We ran r2SCAN+rVV10 on C2H8N5O3P (P21/c) and found that its electron density of states mass is 5.1 m_e, its effective density of conduction states at 300 K is 2.9e+20 per cm³, its distance to the next conduction band is 0.00 eV, its hole mass is 3.2 m_e, its hole density of states mass is 3.2 m_e and its effective density of valence states at 300 K is 1.4e+20 per cm³. We ran DFT (r2SCAN) on Al1 La3 Mg1 O8 Sr1 (#38) and found that its electron density of states mass is 0.62 m_e, its effective density of conduction states at 300 K is 1.2e+19 per cm³, its distance to the next conduction band is 1.51 eV, its hole mass is 2.0 m_e, its hole density of states mass is 6.1 m_e and its effective density of valence states at 300 K is 3.7e+20 per cm³. When O14 Sr3 Te4 U1 (#15) is calculated with DFT (r2SCAN), the electron density of states mass is 33 m_e, the effective density of conduction states at 300 K is 4.7e+21 per cm³, the distance to the next conduction band is 0.00 eV, the hole mass is 9.6 m_e, the hole density of states mass is 8.5 m_e and the effective density of valence states at 300 K is 6.3e+20 per cm³. When O6 Te1 Tl6 (#148) is calculated with DFT (r2SCAN), the electron density of states mass is 2.6 m_e, the effective density of conduction states at 300 K is 1.1e+20 per cm³, the distance to the next conduction band is 0.72 eV, the hole mass is 1.9 m_e, the hole density of states mass is 6.1 m_e and the effective density of valence states at 300 K is 3.8e+20 per cm³. When B2 H8 K1 Tl1 (#166) is calculated with DFT (r2SCAN), the electron density of states mass is 2.1 m_e, the effective density of conduction states at 300 K is 7.9e+19 per cm³, the distance to the next conduction band is 0.90 eV, the hole mass is 1.0 m_e, the hole density of states mass is 0.97 m_e and the effective density of valence states at 300 K is 2.4e+19 per cm³. When Cr3 Na3 Se8 Sn1 (#166) is calculated with DFT (r2SCAN), the electron density of states mass is 0.17 m_e, the effective density of conduction states at 300 K is 1.8e+18 per cm³, the distance to the next conduction band of its spin is 1.77 eV, the distance to the conduction bottom of the other spin is 0.90 eV, the hole mass is 1.4 m_e and the hole density of states mass is 2.5 m_e. We ran DFT (r2SCAN) on F1 Hf1 K1 S2 (#11) and found that its electron density of states mass is 2.8 m_e, its effective density of conduction states at 300 K is 1.2e+20 per cm³, its distance to the next conduction band is 0.39 eV, its hole mass is 0.59 m_e, its hole density of states mass is 2.8 m_e and its effective density of valence states at 300 K is 1.2e+20 per cm³. We ran r2SCAN+U+rVV10 on NiHfBr6 (P-31c) and found that its electron density of states mass is 24 m_e, its effective density of conduction states at 300 K is 2.9e+21 per cm³, its distance to the next conduction band of its spin is 0.00 eV, its hole mass is 3.1 m_e, its hole density of states mass is 10 m_e and its effective density of valence states at 300 K is 8.3e+20 per cm³. When Cl8 Ga1 K1 Pu2 (#10) is calculated with r2SCAN+rVV10, the electron density of states mass is 7.5 m_e, the effective density of conduction states at 300 K is 5.2e+20 per cm³, the distance to the next conduction band of its spin is 0.00 eV, the distance to the conduction bottom of the other spin is 1.62 eV, the hole mass is 8.6 m_e and the hole density of states mass is 4.8 m_e. When TlMn2Cl5 (Cmcm) is calculated with r2SCAN+U+rVV10, the electron density of states mass is 5.0 m_e, the effective density of conduction states at 300 K is 2.8e+20 per cm³, the distance to the next conduction band of its spin is 0.00 eV, the hole mass is 14 m_e, the hole density of states mass is 12 m_e and the effective density of valence states at 300 K is 1.1e+21 per cm³. When H1 O5 P1 Si1 (#15) is calculated with DFT (r2SCAN), the electron density of states mass is 0.48 m_e, the effective density of conduction states at 300 K is 8.4e+18 per cm³, the distance to the next conduction band is 1.39 eV, the hole mass is 2.0 m_e, the hole density of states mass is 3.7 m_e and the effective density of valence states at 300 K is 1.8e+20 per cm³. When Cl8 Co2 Rb1 Rh1 (#148) is calculated with r2SCAN+U+rVV10, the electron density of states mass is 11 m_e, the effective density of conduction states at 300 K is 8.6e+20 per cm³, the distance to the next conduction band of its spin is 0.00 eV, the distance to the conduction bottom of the other spin is 0.12 eV, the hole mass is 5.0 m_e and the hole density of states mass is 11 m_e. When C1 F2 Sc1 Y1 (#156) is calculated with DFT (r2SCAN), the electron density of states mass is 1.7 m_e, the effective density of conduction states at 300 K is 5.4e+19 per cm³, the distance to the next conduction band is 2.40 eV, the hole mass is 2.2 m_e, the hole density of states mass is 7.7 m_e and the effective density of valence states at 300 K is 5.4e+20 per cm³. We ran DFT (r2SCAN) on AgBi2Se3F (P21/m) and found that its electron density of states mass is 0.47 m_e, its effective density of conduction states at 300 K is 8e+18 per cm³, its distance to the next conduction band is 0.10 eV, its hole mass is 0.61 m_e, its hole density of states mass is 1.1 m_e and its effective density of valence states at 300 K is 3e+19 per cm³. We ran DFT (r2SCAN) on Ce1 Np1 O2 Te1 (#107) and found that its electron density of states mass is 5.1 m_e, its effective density of conduction states at 300 K is 2.9e+20 per cm³, its distance to the next conduction band of its spin is 0.08 eV, its hole mass is 9.1 m_e, its hole density of states mass is 6.4 m_e and its effective density of valence states at 300 K is 4e+20 per cm³. When C3 Na2 O9 Pb2 (#38) is calculated with DFT (r2SCAN), the electron density of states mass is 0.77 m_e, the effective density of conduction states at 300 K is 1.7e+19 per cm³, the distance to the next conduction band is 0.40 eV, the hole mass is 1.2 m_e, the hole density of states mass is 1.3 m_e and the effective density of valence states at 300 K is 3.5e+19 per cm³. When B3 H18 Li1 Mg1 N2 (#176) is calculated with DFT (r2SCAN), the electron density of states mass is 0.82 m_e, the effective density of conduction states at 300 K is 1.9e+19 per cm³, the distance to the next conduction band is 0.18 eV, the hole mass is 4.6 m_e, the hole density of states mass is 4.1 m_e and the effective density of valence states at 300 K is 2.1e+20 per cm³. We ran DFT (r2SCAN) on La2Cu2O2SeS (P4mm) and found that its electron density of states mass is 0.88 m_e, its effective density of conduction states at 300 K is 2.1e+19 per cm³, its distance to the next conduction band is 0.29 eV, its hole mass is 0.99 m_e, its hole density of states mass is 2.2 m_e and its effective density of valence states at 300 K is 8.4e+19 per cm³. When NaH3F4 (R-3c) is calculated with DFT (r2SCAN), the electron density of states mass is 0.60 m_e, the effective density of conduction states at 300 K is 1.2e+19 per cm³, the distance to the next conduction band is 4.68 eV, the hole mass is 5.6 m_e, the hole density of states mass is 5.3 m_e and the effective density of valence states at 300 K is 3e+20 per cm³. We ran DFT (r2SCAN) on B1 La3 S6 (#36) and found that its electron density of states mass is 2.1 m_e, its effective density of conduction states at 300 K is 7.4e+19 per cm³, its distance to the next conduction band is 0.23 eV, its hole mass is 1.0 m_e, its hole density of states mass is 1.6 m_e and its effective density of valence states at 300 K is 5.3e+19 per cm³. We ran DFT (r2SCAN) on Al1 Ni1 S2 (#24) and found that its electron density of states mass is 3.7 m_e, its effective density of conduction states at 300 K is 1.8e+20 per cm³, its distance to the next conduction band of its spin is 0.11 eV, its distance to the conduction bottom of the other spin is 1.28 eV, its hole mass is 1.1 m_e and its hole density of states mass is 0.67 m_e. We ran DFT (r2SCAN) on LiPaAsN (P4/nmm) and found that its electron density of states mass is 1.5 m_e, its effective density of conduction states at 300 K is 4.6e+19 per cm³, its distance to the next conduction band is 0.21 eV, its hole mass is 0.32 m_e, its hole density of states mass is 0.61 m_e and its effective density of valence states at 300 K is 1.2e+19 per cm³. We ran DFT (r2SCAN) on Ag1 F4 K2 Na1 (#10) and found that its electron density of states mass is 0.61 m_e, its effective density of conduction states at 300 K is 1.2e+19 per cm³, its distance to the next conduction band is 3.77 eV, its hole mass is 15 m_e, its hole density of states mass is 17 m_e and its effective density of valence states at 300 K is 1.7e+21 per cm³. When C10H7BF2 (#14) is calculated with r2SCAN+rVV10, the electron density of states mass is 13 m_e, the effective density of conduction states at 300 K is 1.2e+21 per cm³, the distance to the next conduction band is 0.00 eV, the hole mass is 3.3 m_e, the hole density of states mass is 3.8 m_e and the effective density of valence states at 300 K is 1.8e+20 per cm³.